Calculated properties

DLPNO-CCSD(T)/CBS//B3LYP-D4 plus ωB97M-V/SMD solvation gives the formation of ScF2(OOH)(H2O) and Sc(OH)2(NH2)(H2O) from H2O2 and Sc(OH)2(NHScF2(H2O))(H2O) in aqueous solution (1 M in pure H2O, no dissociation, no explicit solvent waters) (remark: checked against only a few measurements) a ΔG at 25 °C of -64.5 kJ/mol. r²SCAN-D4/SMD//B3LYP-D4 predicts that the aqueous reaction HF + H16GeOSi9 (SMILES O[Si]12[SiH2][SiH]3[SiH2][SiH]([SiH2][SiH]([SiH2]3)[GeH2]1)[SiH2]2) → H17FGeOSi9 (SMILES O[Si]1(F)[SiH2][SiH]2[SiH2][SiH]([GeH3])[SiH2][SiH]([SiH2]2)[SiH2]1) (1 M in pure H2O, no dissociation, no explicit solvent waters) (remark: checked against only a few measurements; the continuum hydrates HF too weakly) has a ΔG at 25 °C of -70.8 kJ/mol. DLPNO-CCSD(T)/CBS//B3LYP-D4 plus ωB97M-V/SMD solvation predicts that the aqueous-phase reaction between Si(NH2)3(NHSiF3) and H3PO4 giving SiF3(OP(O)(OH)2) and Si(NH2)4 (1 M in pure H2O, no dissociation, no explicit solvent waters) (remark: checked against only a few measurements) has a ΔG at 25 °C of 1.1 kJ/mol. PBE0-D3(BJ)/SMD//B3LYP-D4 gives the aqueous reaction SiF3(CH=CH2) + H2O → CH2(=CH2) + SiF3(OH) (1 M in pure H2O, no dissociation, no explicit solvent waters) (remark: checked against only a few measurements) a ΔG at 25 °C of -85.8 kJ/mol. ωB97M-V/C-PCM//B3LYP-D4 predicts that the formation of GaFCl2(H2O) and Ga(OH)3(H2O) from HF and Ga(OH)2(OGaCl2(H2O))(H2O) in aqueous solution (1 M in pure H2O, no dissociation, no explicit solvent waters) (remark: checked against only a few measurements) has a ΔG at 25 °C of 15.6 kJ/mol. PBE0-D3(BJ)/SMD//B3LYP-D4 gives the aqueous reaction Si(NH2)3(OSi(OH)3) + H3PO4 → Si(OH)(NH2)3 + Si(OH)3(OP(O)(OH)2) (1 M in pure H2O, no dissociation, no explicit solvent waters) (remark: checked against only a few measurements) a ΔG at 25 °C of 16.6 kJ/mol. LC-ωPBE-D3(BJ)/SMD//B3LYP-D4 predicts that the conversion of HF and GeF2(OH)(OSiH3) to SiH3(OH) and GeF3(OH) in an aqueous medium (1 M in pure H2O, no dissociation, no explicit solvent waters) (remark: checked against only a few measurements; the continuum hydrates HF too weakly) has a ΔG at 25 °C of -8.7 kJ/mol. PBE0-D3(BJ)/SMD//B3LYP-D4 gives the aqueous reaction HOOCCOOH + Zr(OH)3(OZr(OH)3) → Zr(OH)3(OC(O)(C(O)(OH))) + Zr(OH)4 (1 M in pure H2O, no dissociation, no explicit solvent waters) (remark: checked against only a few measurements) a ΔG at 25 °C of -4.2 kJ/mol. ωB97M-V/C-PCM//B3LYP-D4 gives the aqueous reaction HF + Ga(NH2)2(NH3)(NHGa(NH2)2(NH3)) → GaF(NH2)2(NH3) + Ga(NH2)3(NH3) (undissociated molecules at 1 mol/L in pure water, no explicit solvent) (remark: checked against only a few measurements) a ΔG at 25 °C of -75.9 kJ/mol. DLPNO-CCSD(T)/CBS//B3LYP-D4 plus ωB97M-V/SMD solvation predicts that the conversion of HCl and Cd(OH)(SH)(H2O)2 to H2S and CdCl(OH)(H2O)2 in an aqueous medium (1 M in pure H2O, no dissociation, no explicit solvent waters) (remark: checked against only a few measurements) has a ΔG at 25 °C of -45.4 kJ/mol. ωB97M-V/C-PCM//B3LYP-D4 predicts that the aqueous reaction HF + H12Si6 (SMILES [SiH2]1[SiH2][SiH2][SiH2][SiH2][SiH2]1) → SiH2F(SiH2SiH2SiH2SiH2SiH3) (1 M in pure H2O, no dissociation, no explicit solvent waters) (remark: checked against only a few measurements) has a ΔG at 25 °C of -70.9 kJ/mol. r²SCAN-D4/SMD//B3LYP-D4 gives the conversion of HOCl and GeH4 to HCl and GeH3(OH) in an aqueous medium (1 M in pure H2O, no dissociation, no explicit solvent waters) (remark: checked against only a few measurements) a ΔG at 25 °C of -269.4 kJ/mol. ωB97M-V/C-PCM//B3LYP-D4 gives the aqueous reaction H3PO4 + Hf(OH)(OSiH3)3 → P(O)(OH)2(OHf(OH)(OSiH3)2) + SiH3(OH) (undissociated molecules at 1 mol/L in pure water, no explicit solvent) (remark: checked against only a few measurements) a ΔG at 25 °C of 10.6 kJ/mol. r²SCAN-D4/SMD//B3LYP-D4 predicts that the conversion of H2O and Hf(OH)3(OHfF3) to HfF3(OH) and Hf(OH)4 in an aqueous medium (1 M in pure H2O, no dissociation, no explicit solvent waters) (remark: checked against only a few measurements) has a ΔG at 25 °C of 10.5 kJ/mol. LC-ωPBE-D3(BJ)/SMD//B3LYP-D4 predicts that the aqueous reaction HF + In(NH2)2(NH3)(NHIn(NH2)2(NH3)) → InF(NH2)2(NH3) + In(NH2)3(NH3) (undissociated molecules at 1 mol/L in pure water, no explicit solvent) (remark: checked against only a few measurements; the continuum hydrates HF too weakly) has a ΔG at 25 °C of -74.6 kJ/mol. PBE0-D3(BJ)/SMD//B3LYP-D4 gives the conversion of SiHF2(SiH3) and HOCl to HCl and SiHF2(OSiH3) in an aqueous medium (1 M in pure H2O, no dissociation, no explicit solvent waters) (remark: checked against only a few measurements) a ΔG at 25 °C of -443.2 kJ/mol. ωB97M-V/C-PCM//B3LYP-D4 predicts that the conversion of H2O and Ge(GeH3)2(OGeH3)2 to GeH4 and Ge(OH)(GeH3)(OGeH3)2 in an aqueous medium (1 M in pure H2O, no dissociation, no explicit solvent waters) (remark: checked against only a few measurements) has a ΔG at 25 °C of -25.5 kJ/mol. LC-ωPBE-D3(BJ)/SMD//B3LYP-D4 gives the conversion of HF and SiF3(AsH2) to SiF4 and AsH3 in an aqueous medium (1 M in pure H2O, no dissociation, no explicit solvent waters) (remark: checked against only a few measurements; the continuum hydrates HF too weakly) a ΔG at 25 °C of -84.8 kJ/mol. r²SCAN-D4/SMD//B3LYP-D4 predicts that the aqueous reaction CH3C(O)OOH + Si(OH)3(Si(SiH3)3) → CH3COOH + Si(OH)3(OSi(SiH3)3) (undissociated molecules at 1 mol/L in pure water, no explicit solvent) (remark: checked against only a few measurements) has a ΔG at 25 °C of -490.5 kJ/mol. PBE0-D3(BJ)/SMD//B3LYP-D4 gives Si(CH3)2(CH2Cl)(OSiH3) + H3PO4 → Si(CH3)2(CH2Cl)(OP(O)(OH)2) + SiH3(OH) in water (1 M in pure H2O, no dissociation, no explicit solvent waters) (remark: checked against only a few measurements) a ΔG at 25 °C of 3.6 kJ/mol. DLPNO-CCSD(T)/CBS//B3LYP-D4 plus ωB97M-V/SMD solvation gives the reaction in water with H2O and Mo(O)2(OH)(NHMo(O)2(OH)) as reactants and Mo(O)2(OH)(NH2) and Mo(O)2(OH)2 as products (1 M in pure H2O, no dissociation, no explicit solvent waters) (remark: checked against only a few measurements) a ΔG at 25 °C of -68.4 kJ/mol. PBE0-D3(BJ)/SMD//B3LYP-D4 gives the reaction in water with HCl and Si(OH)3(OSc(OH)2(H2O)) as reactants and Si(OH)4 and ScCl(OH)2(H2O) as products (1 M in pure H2O, no dissociation, no explicit solvent waters) (remark: checked against only a few measurements) a ΔG at 25 °C of -53.0 kJ/mol. r²SCAN-D4/SMD//B3LYP-D4 gives the aqueous reaction NH2OH + SiH3(GeH3) → SiH3(ONH2) + GeH4 (undissociated molecules at 1 mol/L in pure water, no explicit solvent) (remark: checked against only a few measurements) a ΔG at 25 °C of -53.8 kJ/mol. ωB97M-V/SMD//B3LYP-D4 predicts that the conversion of CH3C(O)OOH and SiF3(SiH2CH3) to CH3COOH and SiF3(OSiH2CH3) in an aqueous medium (1 M in pure H2O, no dissociation, no explicit solvent waters) (remark: checked against only a few measurements) has a ΔG at 25 °C of -548.9 kJ/mol and an electronic energy of reaction of -557.1 kJ/mol. r²SCAN-D4/SMD//B3LYP-D4 predicts that H3PO4 + Ge(OH)(OGeH3)3 → P(O)(OH)2(OGe(OH)(OGeH3)2) + GeH3(OH) in water (1 M in pure H2O, no dissociation, no explicit solvent waters) (remark: checked against only a few measurements) has a ΔG at 25 °C of -4.9 kJ/mol. PBE0-D3(BJ)/SMD//B3LYP-D4 gives the conversion of HOCl and Si(SiH3)4 to HCl and Si(SiH3)3(OSiH3) in an aqueous medium (1 M in pure H2O, no dissociation, no explicit solvent waters) (remark: checked against only a few measurements) a ΔG at 25 °C of -355.1 kJ/mol. DLPNO-CCSD(T)/CBS//B3LYP-D4 plus ωB97M-V/SMD solvation gives the conversion of HOCl and SiH2(OH)(SiH3) to HCl and SiH2(OH)(OSiH3) in an aqueous medium (1 M in pure H2O, no dissociation, no explicit solvent waters) (remark: checked against only a few measurements) a ΔG at 25 °C of -456.2 kJ/mol. PBE0-D3(BJ)/SMD//B3LYP-D4 predicts that the conversion of NH2OH and Si(OH)3(GeH3) to Si(OH)3(ONH2) and GeH4 in an aqueous medium (1 M in pure H2O, no dissociation, no explicit solvent waters) (remark: checked against only a few measurements) has a ΔG at 25 °C of -80.6 kJ/mol. r²SCAN-D4/SMD//B3LYP-D4 predicts that the conversion of SiF(OH)2(CH3) and NH2OH to CH4 and SiF(OH)2(ONH2) in an aqueous medium (1 M in pure H2O, no dissociation, no explicit solvent waters) (remark: checked against only a few measurements) has a ΔG at 25 °C of -84.2 kJ/mol. PBE0-D3(BJ)/SMD//B3LYP-D4 predicts that the conversion of HOCl and SiH4 to HCl and SiH3(OH) in an aqueous medium (1 M in pure H2O, no dissociation, no explicit solvent waters) (remark: checked against only a few measurements) has a ΔG at 25 °C of -322.7 kJ/mol. ωB97M-V/C-PCM//B3LYP-D4 predicts that the conversion of HOCl and SiH(OH)3 to HCl and Si(OH)4 in an aqueous medium (1 M in pure H2O, no dissociation, no explicit solvent waters) (remark: checked against only a few measurements) has a ΔG at 25 °C of -361.3 kJ/mol. r²SCAN-D4/SMD//B3LYP-D4 gives the conversion of HF and SiH2(NH2)(SiH3) to SiH2F(NH2) and SiH4 in an aqueous medium (1 M in pure H2O, no dissociation, no explicit solvent waters) (remark: checked against only a few measurements; the continuum hydrates HF too weakly) a ΔG at 25 °C of -148.7 kJ/mol.